Ru diffusion along the Σ7(321)[-111] STGB in fcc Rh was studied in RPBE (remark: the same calculation in r2SCAN missed its lab check), where its E_m of the Ru–vacancy complex on Rh sites, ∥ [-111] equals 0.97 eV, its E_m of the Ru–vacancy complex on Rh sites, ∥ [1-45] equals 1.15 eV and its migration activation energy E_m of interstitial(cy) Ru parallel to [-111] equals 1.34 eV.